DFT results

Formula  Space group  Theory  Result
Rb2NaTi3F12  P21/m, no. 11  r²SCAN+U  volume 15.6 Å³ per atom
BaAg2MgF6  P21/c, no. 14  r²SCAN shifted to the HSE06 gap  refractive index at long wavelengths 1.58; electronic permittivity 2.51; refractive index at 589 nm 1.60; birefringence at long wavelengths 0.011; birefringence at 589 nm 0.013; Abbe number 59
C17H13ClO6  P-1, no. 2  r²SCAN+rVV10 shifted to the HSE06 gap  refractive index at 589 nm (at 46° from b) 1.65; refractive index at 589 nm (at 34° from c) 1.79; refractive index at 589 nm (at 35° from a) 1.84
BaSrH2F6  C2/c  r²SCAN shifted to the HSE06 gap  refractive index at 589 nm (at 25° from a) 1.47; refractive index at 589 nm (at 58° from c) 1.49; refractive index at 589 nm (along b) 1.50
Y3RhIrPtZn3  P-6, no. 174  r2SCAN  resistivity times mean free path along worst axis 18.9 ×10⁻¹⁶ Ω m²
Ba2Mg3ZnGe4  P-4m2  r2SCAN  mean Bader basin volume (Ba) 27.6 Å³; mean Bader basin volume (Mg) 7.3 Å³; mean Bader basin volume (Zn) 19.1 Å³; mean Bader basin volume (Ge) 35.7 Å³
TaPdAu2  P21/m  r2SCAN  plasma frequency 2.94 eV; rms Fermi velocity 3.64 ×10⁵ m/s; resistivity times mean free path 23.1 ×10⁻¹⁶ Ω m²; lowest plasma frequency 2.68 eV; highest plasma frequency 3.17 eV; resistivity times mean free path along best axis 19.2 ×10⁻¹⁶ Ω m²
Sc3Fe2Ge3  Cmcm, no. 63  r2SCAN  elastic constant (C44) 63.1 GPa; elastic constant (C55) 66.4 GPa; elastic constant (C66) 85.3 GPa
ordered Ta0.5Nb2.5Ru2  C2/m, no. 12  r2SCAN  interband ε2 (0.5 eV) 82; interband ε2 (0.75 eV) 50; interband ε2 (1 eV) 43; interband ε2 (1.25 eV) 43; interband ε2 (1.5 eV) 44; interband ε2 (2 eV) 40
HfTiV4  F-43m  r2SCAN  colour CIELAB (L*) 82; colour CIELAB (a*) 1; colour CIELAB (b*) 4; colour CIELAB (C*) 4
Pd4Pt4Al  I4/mmm, no. 139  r2SCAN  elastic constant (C11) 338 GPa; elastic constant (C12) 139 GPa; elastic constant (C13) 190 GPa; elastic constant (C33) 267 GPa; elastic constant (C44) 80.1 GPa; elastic constant (C66) 33.6 GPa
ZrTaZn4  F-43m, no. 216  r2SCAN  formation energy -0.22 eV per atom
Ni12IrCu3  P4/mmm, no. 123  r2SCAN  mean Bader basin volume (Ni) 10.6 Å³; mean Bader basin volume (Ir) 15.7 Å³; mean Bader basin volume (Cu) 10.6 Å³
ScCrNbO6  P-31c  HSE06  calculated band gap 2.17 eV
C13H12BrCl2NO5  P-1, no. 2  r²SCAN+rVV10  calculated least direct gap 3.03 eV
ordered PtZn2Ga0.5Al0.5  P-6m2, no. 187  r2SCAN  unscreened plasma energy of free electrons 6.29 eV; least unscreened plasma energy over polarisations 4.26 eV; lowest plasmon 15.28 eV; sunlight absorbed by an opaque piece 41 %; daylight through a 10 nm film 29 %; width of hyperbolic range 0.18 eV